Formula & Space group & System & Functional & Remark & Result \\
\hline
shorted MIM structure with nickel-terminated NiAl(001) plates and a (001)-oriented P4mm PbTiO$_3$ insulator & - & 16 cation planes thick, ending in TiO2 below and PbO above, CsCl-type NiAl strained to fit the film, abrupt single-domain model, polarized away from the top interface, at the interface that the polarization points away from & r²SCAN+rVV10 & not checked against measurements & distance along the interface normal from the film's last cations to the 1st electrode layer 2.38 Å; buckling of the interfacial electrode plane 0.26 Å; QTAIM charge per unit area on the closer half of the electrode 1.60 e/nm²; mean QTAIM charge of the outermost O atoms in the film -1.21 e; max. height of film O above the film's terminating cation layer 0.37 Å \\
monoclinic zirconium dioxide & P2$_1$/c & C-La pair (C$_\text{O}$–La$_\text{Zr}$), charge -1, on the O site with 4 Zr at 2.15 to 2.27 Å, atom: O with 2 Zr at 1.99 to 2.10 Å and 1 La at 2.32 Å, 2.3 Å from the defect & r²SCAN ΔSCF & such values missed their lab check & O 1s BE shift referenced to the same crystallographic site in the pristine host -0.59 eV; O 1s core-level shift with respect to the site-averaged pristine bulk value -0.82 eV; initial-state O 1s binding-energy shift with respect to the corresponding site in the pristine crystal -0.58 eV; ΔE$_B$(O 1s) due to final-state effects (vs. the same site in the pristine host) -0.01 eV \\
amorphous InGaZnO4 with 6.9 OH per nm² & - & band of the umbrella of CH3 bonded to C (mixed with the wag of CH2 bonded to C and N; 2 modes per cell) at the reacting site before the step O-SiH2(NEt2)* + H2O → O-SiH2(OH)* + HNEt2 (earlier: SiH2(NEt2)2 binds at O-H and loses NEt2 as HNEt2), 1.2 nm² cell & PBEsol & such values missed their lab check in r2SCAN+rVV10; one small patch, and a learned potential made the glass & ω$_{harm}$ (intensity-weighted mean) 1335 cm-1 \\
bare Ta(110) & - & surface Ta atom (bonded to 10 Ta, and to 2 C and O of the adsorbate; level with the adsorbate-free surface's top heavy atom) beside the adsorbed product of the step Mo(CO)6 → Mo(CO)5* + CO*, coverage 0.81 per nm² & RPBE ΔSCF on r²SCAN+rVV10 geometries & its lab check passed, but had no case like this; the product may have lower forms & Ta 4f7/2 binding energy (referenced to the Fermi level, calibrated to one measured line) 22.08 eV; Ta 4f7/2 BE shift from the substrate signal 0.52 eV \\
O vacancy near the interface of orthorhombic Hf$_{0.5}$Zr$_{0.5}$O$_2$(100) on amorphous Al$_2$O$_3$ & - & 0.8 Å into the orthorhombic Hf0.5Zr0.5O2 from interface 1, at a site bonded to 1 Al + 1 Hf + 1 Zr & HSE06 & one site in one model & net spin moment, q = +2 0.00 Bohr magnetons; d$_{min}$(Al-Hf) across the vacancy, q = +2 3.25 Å \\
amorphous In-Zn oxide (In:Zn = 1:3) & - & O atom (bonded to 4 Zn; 3.31 Å from the defect) at interstitial H (charge -1; as H on metal; nearest metals Zn at 1.6 Å, Zn at 1.7 Å, Zn at 2.7 Å, In at 2.9 Å and Zn at 3.2 Å) & r²SCAN & not checked against measurements; a learned potential made the glass; usually not the lowest form at this charge; includes a lasting rearrangement of the glass; without the cell's charged background, about 0.2 eV higher per unit of positive charge; with the core hole its sign may differ & initial-state O 1s core-level binding energy shift relative to the O average in the defect-free film -0.28 eV; initial-state O 1s core-level shift (CLS) from the same atom's binding energy in the pristine structure -0.04 eV \\
hydroxylated (101) face of α-cristobalite SiO$_2$ with 4.9 OH nm⁻² present as single silanols & - & band of the O-H stretch of OH bonded to Si (mixed with the O-H stretch of OH bonded to B and Hf; 2 modes per cell) at the reacting site after the step B-O-H* + HfCl4 → B-O-HfCl3* + HCl (earlier: BCl3 binds at O-H and loses Cl as HCl, then H2O replaces the grafted group's Cl with OH, releasing HCl (twice)), lateral cell size 1.6 nm² & PBEsol & the product may have lower forms & ⟨d⟩ of the stretching bonds 0.977 Å \\
polar orthorhombic (Pca21) Hf$_{0.5}$Zr$_{0.5}$O$_2$ with Al on 3.12% of the cation sites and H on 1.56% of the anion sites & - & mechanically free, single SQS configuration Zr$_{16}$Hf$_{15}$AlO$_{63}$H, uniform polarization flip, spacer layers turn polar and polar layers turn into spacers & r²SCAN+rVV10 & another path to the same state is lower & cell volume per cation at the saddle point 35.49 Å3; calculated bandgap energy (at the transition state) 5.0 eV \\